[r2SCAN+rVV10] α-cristobalite SiO₂(101) at a hydroxyl coverage of 4.9 nm⁻² (one OH per silanol Si), reaction Al-O-H* + ZrCl4 → Al-O-ZrCl3* + HCl (next cycle's ligand exchange; following O-H* + AlMe3 → O-AlMe2* + CH4 and then O-AlMe2* + H2O → O-AlMe(OH)* + CH4 and then O-AlMe(OH)* + H2O → O-Al(OH)2* + CH4; the grafted Al is bonded to one O and one OH of the surface), 1.63 nm² cell (remark: the starting surface has a lower form): highest occupied level of the slab (after the step, with any gaseous product gone, relative to vacuum) = -8.20 eV, lowest unoccupied level of the slab (after the step, with any gaseous product gone, relative to vacuum) = -3.35 eV, change in the cell's outward dipole (after the step, with any gaseous product gone, from the surface before the step) = -0.51 e Å